First-principles data

1. cubic CaF₆Mn (Fm3̄m): WC largest spin moment on one atom 2.652 μB
2. cubic MgTiZn₂ (Fm3̄m), (110) surface, 8.9 Å thick film: HSE12 (remark: doubtful: it includes the strain energy of another functional's geometry) surface energy 1.25 J/m2
3. tetragonal CaGa₄V₂ (I4/mmm), neutral antisite Ca on the Ga sublattice (Ca_Ga), 28-atom simulation cell, with respect to the elemental phases: SevenNet-l3i5 (machine-learned potential) defect formation energy 2.64 eV
4. tetragonal OV (P4/nmm): PBEsol+DMFT largest lasting moment of a d shell in the paramagnet 0.506 μB, largest instantaneous moment of a d shell 1.789 μB, mass enhancement of the quasiparticles 1.746